Calculated properties

1. clean Si(001)-2x1, one Sb in the nearest non-bonded like site of the top layer, reaction AsH3(g) → AsH2* + H* (dissociative adsorption) at the two atoms of one dimer (bare Si and bare Si), 2.36 nm² cell: r²SCAN+rVV10 (remark: not checked against measurements) ΔE_ads before reaction (negative if bound) -0.94 eV, reaction energy relative to the separated reactants -2.58 eV
2. H/4H-SiC(0001) at a coverage of one H on every surface Si site, etch step (*C)3SiH + HF(g) → (*C)2SiHF + *CH (HF breaking the Si-C back bond), 0.98 nm² cell: rev-vdW-DF2//r²SCAN+rVV10 (remark: not checked against measurements; on the hexagonally stacked one of this polytype's two terraces) energy of adsorption before reaction (negative = favourable) -0.09 eV, reaction energy from separated reactants to product 0.63 eV
3. otherwise H-covered Si(001)-2×1, reaction SiH2Br2(g) → SiH2Br* + Br* (dissociative adsorption) at the two atoms of one dimer (bare Si and bare Si), 2.36 nm² cell: RPBE//r²SCAN+rVV10 (remark: not checked against measurements) pre-reaction adsorption energy (negative = energetically favorable) 0.04 eV, reaction energy relative to the separated reactants -1.75 eV
4. Ge(001)-2x1:H, reaction SiH4(g) + H* → SiH3* + H2(g) (exchange with a surface group; the molecule's Si atom gives one of its own H atoms to the leaving group, and takes the surface's) at a surface Ge atom, 2.56 nm² cell: HSE06-D3(BJ)//r²SCAN+rVV10 (remark: not checked against measurements) ΔE_ads before reaction (negative if bound) -0.31 eV, energy change on going from the separated reactants to the separated products -0.39 eV, pre-desorption reaction energy, from separated reactants to adsorbed products -0.44 eV, desorption energy of the gas-phase product 0.05 eV
5. hydroxylated α-quartz SiO2(0001) with 9.7 geminal silanols per nm², etch step (*O)2SiF2 + HCOOH(g) → (*O)SiF2(OCHO) + *OH (HCOOH breaking the Si-O back bond), 1.44 nm² cell: HSE06-D3(BJ)//r²SCAN+rVV10 (remark: not checked against measurements) adsorption energy of the reactant in the initial state, negative when bound -0.74 eV, reaction energy from the separated reactants to the product 0.75 eV, product energy relative to the isolated reactants, at the most favourable site found 0.18 eV
6. β-Si3N4(0001) with 6.0 × 10¹⁴ NH2/cm² and 6.0 × 10¹⁴ NH/cm², etch step (*N)2(*NH)SiF + HF(g) → (*N)2SiF2···*NH2 (HF adding across the Si-N back bond (to *NH); biaxially strained by +4%), 1.62 nm² cell: r²SCAN+rVV10 (remark: not checked against measurements) energy of adsorption before reaction (negative = favourable) -0.74 eV, reaction energy from separated reactants to product 0.02 eV, relative energy of the product at the best site found (separated reactants as zero) -0.09 eV
7. α-AlF3(01-12) with an added AlF3 monomer, ligand transfer F* + Si(CH3)4 → CH3* + SiF(CH3)3, which hands CH3 to the added Al atom (originally bonded to 5 F), 1.92 nm² cell: r²SCAN+rVV10 (remark: not checked against measurements) adsorption energy of the reactant in the initial state, negative when bound -0.92 eV, energy of the adsorbed product state with respect to the separated reactants -1.01 eV, overall reaction energy for the lowest-energy surface structure found, separated reactants to separated products 0.17 eV
8. hydroxylated β-Ga2O3(010), with 5.8 terminal OH and 5.8 bridging OH per nm², reaction O-GaEt2* + H2O → O-GaEt(OH)* + C2H6 (co-reactant's ligand exchange; following O-H* + GaEt3 → O-GaEt2* + C2H6; the grafted Ga is bonded to one O and one OH of the surface), 1.37 nm² cell: r²SCAN+rVV10 (remark: not checked against measurements) ΔE_ads before reaction (negative if bound) -0.93 eV, energy change on going from the separated reactants to the separated products -1.19 eV, reaction energy ΔE, separated reactants → separated products, at the most favorable site found -1.78 eV, pre-desorption reaction energy, from separated reactants to adsorbed products -1.38 eV, desorption energy of the gas-phase product 0.19 eV
9. clean (10-10) surface of GaN, reaction NH3(g) → NH2* + H* (dissociative adsorption; NH2 goes to the Ga atom and H to the N atom) at two top atoms that surface each other across a trough (bare Ga and bare N), 1.32 nm² cell: ωB97M-V//r²SCAN+rVV10 (remark: not checked against measurements) ΔE_ads before reaction (negative if bound) -1.62 eV, reaction energy relative to the separated reactants -1.71 eV
10. InF3(01-12) slab, ligand transfer F* + Hacac → acac* + HF, which hands acac to a top In atom (originally bonded to 6 F), 1.17 nm² cell: r²SCAN+rVV10 (remark: not checked against measurements) adsorption energy of the reactant in the initial state, negative when bound -1.27 eV, energy of the adsorbed product state with respect to the separated reactants -0.83 eV, overall reaction energy for the lowest-energy surface structure found, separated reactants to separated products -0.41 eV
11. clean (10-10) surface of Al0.25Ga0.75N, reaction NH3(g) → NH2* + H* (dissociative adsorption; NH2 goes to the Ga atom and H to the N atom) at two bonded surface atoms (bare Ga and bare N), 1.29 nm² cell: HSE06-D3(BJ)//r²SCAN+rVV10 (remark: not checked against measurements; one random arrangement of the alloy; the adsorbed state is at another site) ΔE_ads before reaction (negative if bound) -1.99 eV
12. H-covered Si0.75Ge0.25(001)-(2×1) under −1.0% epitaxial strain, commensurate with Si, reaction PH3(g) + H* → PH2* + H2(g) (exchange with a surface group; the two bonds swap partners) at a surface Si atom, 2.36 nm² cell: HSE06-D3(BJ)//r²SCAN+rVV10 (remark: not checked against measurements; one random arrangement of the alloy) ΔE_ads before reaction (negative if bound) -0.31 eV, energy change on going from the separated reactants to the separated products -0.36 eV, pre-desorption reaction energy, from separated reactants to adsorbed products -0.42 eV, desorption energy of the gas-phase product 0.06 eV
13. MgO(100) (clean surface), etch step CH2F2(g) → CH2F (on 1 Mg and 1 O) + F (on 1 Mg) (CH2F2 breaking its C-F bond), 1.41 nm² cell: r²SCAN+rVV10 (remark: not checked against measurements) energy of adsorption before reaction (negative = favourable) -0.45 eV, reaction energy from separated reactants to product -0.66 eV
14. clean AlN(000-1)-2×2 with Al adatoms, reaction H2O(g) → OH* + H* (dissociative adsorption; OH goes to the Al adatom and H to the N rest atom) at an adatom and the nearest rest atom (bare Al and bare N), 1.00 nm² cell: rev-vdW-DF2//r²SCAN+rVV10 (remark: not checked against measurements) ΔE_ads before reaction (negative if bound) -1.31 eV, reaction energy relative to the separated reactants -3.54 eV
15. bare Pd(111), etch step CH3Cl(g) → CH3 (on 1 Pd) + Cl (on 3 Pd) (CH3Cl breaking its C-Cl bond), 1.05 nm² cell: r²SCAN+rVV10 (remark: not checked against measurements; r2SCAN+rVV10's magnetism here may be an artefact) adsorption energy of the reactant in the initial state, negative when bound -0.67 eV, reaction energy from the separated reactants to the product -1.58 eV
16. Mo(110) clean surface, reaction H2O → OH* + H* (dissociative adsorption), 1.12 nm² cell: r²SCAN+rVV10 (remark: not checked against measurements) ΔE_ads before reaction (negative if bound) -0.80 eV, reaction energy relative to the separated reactants -2.36 eV
17. clean Si(001)-2x1, reaction BH3(g) → BH2* + H* (dissociative adsorption) at the two atoms of one dimer (bare Ge and bare Ge), 2.36 nm² cell: HSE06-D3(BJ)//r²SCAN+rVV10 (remark: not checked against measurements) ΔE_ads before reaction (negative if bound) -1.49 eV, reaction energy relative to the separated reactants -1.51 eV
18. Pt(111), with a quarter layer of O in fcc hollows (2×2), reaction RuCp2 → Ru(C5H5)* + C5H5* (dissociative adsorption), 1.07 nm² cell: RPBE//r²SCAN+rVV10 (remark: not checked against measurements; its electronic state is in doubt) ΔE_ads before reaction (negative if bound) 0.29 eV, reaction energy relative to the separated reactants 1.54 eV, energy change from the separated reactants to the product, at the best site located 0.67 eV
19. (100) face of β-ZrF4, ligand transfer F* + Hacac → acac* + HF, which hands acac to a top Zr atom (originally bonded to 6 F), 1.54 nm² cell: r²SCAN+rVV10 (remark: not checked against measurements) adsorption energy of the reactant in the initial state, negative when bound -1.93 eV, energy change of reaction, separated reactants to products after desorption -0.99 eV, energy of the adsorbed product state with respect to the separated reactants -1.51 eV, desorption energy of the volatile product 0.52 eV, overall reaction energy for the lowest-energy surface structure found, separated reactants to separated products -1.09 eV
20. aminated m-HfO2(001) (3.8 bridging NH2/nm², 3.8 bridging OH/nm²), etch step *Hf + *OH + HCl(g) → *Hf-Cl + H2O(g) (HCl turning OH into H2O), 1.06 nm² cell: ωB97M-V//r²SCAN+rVV10 (remark: not checked against measurements; the surface is metastable, as it has a lower form) adsorption energy of the reactant in the initial state, negative when bound -0.25 eV, ΔE_rxn (separated reactants → separated products, most favourable site found) 0.72 eV
21. wurtzite ZnO(0001) with a bridging hydroxyl coverage of 5.6 OH/nm², reaction O-H* + SiH2Cl2 → O-SiH2Cl* + HCl (first ligand exchange), 1.08 nm² cell: RPBE//r²SCAN+rVV10 (remark: not checked against measurements; a more strongly bound state lies off this path; the polar slab has an unscreened field) ΔE_ads before reaction (negative if bound) -0.37 eV
22. Ir(111), with a quarter layer of O in fcc hollows (2×2), etch step *Ir + *OH + HBr(g) → *Ir-Br + H2O(g) (HBr turning OH into H2O; once the site has reacted with 1 HBr), 1.02 nm² cell: r²SCAN+rVV10 (remark: not checked against measurements; the reference surface relaxed to a lower form) adsorption energy of the reactant in the initial state, negative when bound -0.87 eV, energy change of reaction, separated reactants to products after desorption -1.58 eV, energy of the adsorbed product state with respect to the separated reactants -2.27 eV, desorption energy of the volatile product 0.68 eV
23. otherwise hydrogen-terminated silicon (001)-(2×1) with one gallium atom just below the adsorption site, reaction Ge2H6(g) → GeH3* + GeH3* (dissociative adsorption) at the two atoms of one dimer (bare Si and bare Si), 2.36 nm² cell: HSE06-D3(BJ)//r²SCAN+rVV10 (remark: not checked against measurements) ΔE_ads before reaction (negative if bound) -0.60 eV, energy change from the separated reactants to the product, at the best site located -2.03 eV